Calculated properties

- a-InGaZnO (In:Ga:Zn = 10:1:1), Ga atom (bonded to 4 O; 3.12 Å from the defect) at an O vacancy holding two H (charge 0; as two H on metals; the missing O was bonded to 3 In; nearest metals In at 1.7 Å, In at 2.3 Å, In at 2.3 Å, In at 3.1 Å and In at 3.6 Å): DFT (r2SCAN) (remark: such values missed their lab check; a learned potential made the glass; the sign means little, as η is near 1) quadrupole coupling C_Q of ⁷¹Ga -14.1 MHz, field-gradient asymmetry η 0.96
- gaseous In(Me-amd), name: (N,N'-dimethylacetamidinato)indium: binary-encounter-Bethe (BEB) theory on Hartree-Fock orbitals with an ωB97M-V threshold (remark: not checked against measurements) peak total electron-impact ionization cross section 18.5 Å², electron energy at the peak of the ionization cross section 75 eV